DFT results

Compound	Symmetry	Functional	Result
ZrHfSr2As4	P2/m	r2SCAN meta-GGA	calculated E_gap 0.00 eV
Zn6Au2Rh	C2/m	r2SCAN meta-GGA	electronic DOS at the Fermi energy 0.23 per eV per atom
Sn4SbSe3	I4/mmm	r2SCAN+rVV10	CIELAB lightness L* 84; colour parameter a* -1; colour coordinate b* -3; C*ab 3
ZnCsSbSe3	P21/m	r2SCAN+rVV10	avg. Bader charge (Cs) 0.80 e; avg. Bader charge (Zn) 0.78 e; avg. Bader charge (Sb) 1.07 e; avg. Bader charge (Se) -0.88 e
Cu4Si	I4/m	r2SCAN meta-GGA	electronic DOS at the Fermi energy 0.25 per eV per atom
NbVB4	P6/mmm	r2SCAN meta-GGA	worst-axis resistivity scaling figure of merit ρ0 × λ 7.64 ×10⁻¹⁶ Ω m²
Mn2ScYSi2C	Cm	r2SCAN meta-GGA	d ln μ/d ln V of the magnetic moment μ 1.92; incompressibility K 105 GPa
AgFrGeO3	C2/m	r2SCAN meta-GGA	hole eff. mass (b direction) 0.45 m_e; hole effective mass at 4 degrees from the direction perpendicular to the ab plane 4.8 m_e; hole effective mass at 4° from the a axis 17 m_e
WNb3Zr2	R-3m	r2SCAN meta-GGA	real relative permittivity (n² − k²) at 633 nm 3.3; dielectric loss factor ε″ at 633 nm wavelength 34
LaPtAl3	Pnma	r2SCAN meta-GGA	ħω_p 3.30 eV; rms electron group velocity at EF 4.86 ×10⁵ m/s; ρλ 23.4 ×10⁻¹⁶ Ω m²; lowest free-carrier plasma energy 2.25 eV; maximum plasma energy ħω_p 4.72 eV; figure of merit ρλ along the optimal transport axis 11.4 ×10⁻¹⁶ Ω m²
GaSc6S5	C2/m	r2SCAN meta-GGA	average Bader volume of Sc 11.0 Å3; average Bader volume of Ga 27.7 Å3; average Bader volume of S 25.2 Å3
Nb3IrS8	C2/m	r2SCAN+rVV10	electronic DOS at the Fermi energy 0.26 per eV per atom
C17H12FN3OS2	P-1	r2SCAN+rVV10	formation energy per atom -0.07 eV per atom
BaMg2BiSb	P3m1	HSE06 hybrid DFT	calculated E_gap 1.26 eV
Ti4GaAlO2	P-6m2	r2SCAN meta-GGA	interband part of Im ε(ω) at a photon energy of 3 eV 11; interband part of Im ε(ω) at a photon energy of 5 eV 11
Ta3MnCa3N8	R-3m	r2SCAN meta-GGA	formation energy per atom -1.26 eV per atom
BaPd2P2	P4/mmm	r2SCAN meta-GGA	average Bader volume of Ba 25.9 Å3; average Bader volume of Pd 19.1 Å3; average Bader volume of P 20.3 Å3
Y2RhGe	P21/m	r2SCAN meta-GGA	average Bader volume of Y 16.4 Å3; average Bader volume of Rh 28.5 Å3; average Bader volume of Ge 28.1 Å3
ScNaP2S6	Fdd2	r2SCAN meta-GGA	shear modulus G 9.3 GPa; tensile modulus 23.7 GPa; negative ratio of transverse to axial strain 0.27; mass per unit volume 2.11 g cm⁻³; incompressibility K 14.3 GPa; universal anisotropy index A^U 2.4
NaCaNi	P-3m1	r2SCAN meta-GGA	dNN(Ni–Ni) 2.28 Å; minimum calcium–nickel bond distance d_min 2.94 Å; dNN(Na–Na) 3.79 Å
WMoTe2Se2	P3m1	r2SCAN+rVV10	shear modulus G 34.0 GPa; tensile modulus 81.8 GPa; negative ratio of transverse to axial strain 0.20; mass per unit volume 8.33 g cm⁻³; incompressibility K 36.8 GPa; universal anisotropy index A^U 3.0
SrTeO4	I41/a	r2SCAN meta-GGA	E_above_hull 48 meV/atom; energy of cohesion 4.49 eV per atom; mass per unit volume 5.20 g cm⁻³; formation energy with SOC -1.903 eV per atom
Zr6Au5In	Immm	r2SCAN meta-GGA	electronic DOS at the Fermi energy 0.80 per eV per atom
Ir3Ti2Zr3	P63/mcm	r2SCAN meta-GGA	magnetization M 0.00 μB per atom
Rb3AsO4	Pnma	r2SCAN meta-GGA	Rb 4p PDOS per atom integrated over occupied states 6.0; centroid of the occupied Rb 4p PDOS (E_VBM = 0) -9.17 eV; As 4s PDOS per atom integrated over occupied states 0.5; centroid of the occupied As 4s PDOS (E_VBM = 0) -6.98 eV; As 4p PDOS per atom integrated over occupied states 1.2; centroid of the occupied As 4p PDOS (E_VBM = 0) -3.56 eV
Bi25O38	P1	r2SCAN meta-GGA	electron effective mass mn* (density of states) 5.0 m_e; 300 K effective density of conduction-band states NC 2.8e+20 per cm³; energy difference from the first conduction band to the next with the same spin 1.29 eV; energy distance to the bottom of the conduction band of opposite spin 1.34 eV; effective mass of holes 36 m_e; mh* (DOS) 5.8 m_e
YbUB2O6	R-3	r2SCAN+U	CIELAB lightness L* 39; colour parameter a* 0.00; colour coordinate b* -2; C*ab 2
Ga3Pd2Mg2	C2/m	r2SCAN meta-GGA	bulk elastic modulus 93 GPa
GaRhTi	P63/mmc	r2SCAN meta-GGA	bandwidth of hyperbolic dispersion 0.00 eV; average interband ε₂ between 800 and 2500 nm 52
Cr2N	Pbcn	r2SCAN meta-GGA	largest magnetic moment from the spin density integrated over an atomic sphere 2.09 Bohr magnetons; energy difference E_non-AM − EAM between the most stable non-altermagnetic and altermagnetic orders -194 meV per magnetic atom
FeLi3N2	Ibam	r2SCAN meta-GGA	stiffness coefficient c11 254 GPa; stiffness coefficient c12 10.4 GPa; stiffness coefficient c13 10.1 GPa; stiffness coefficient c22 244 GPa; stiffness coefficient c23 12.9 GPa; stiffness coefficient c33 281 GPa
Al2Ga	Pnma	r2SCAN meta-GGA	unscreened plasma energy of the conduction electrons 11.24 eV; smallest eigenvalue of the unscreened plasma frequency tensor 11.02 eV; first (lowest) plasmon energy 15.03 eV; localized surface plasmon resonance quality factor −ε1/ε2 at 633 nm 2.2; fraction of incident sunlight absorbed by an opaque specimen 8 %; visible transmittance T_vis at a film thickness of 10 nm 7 %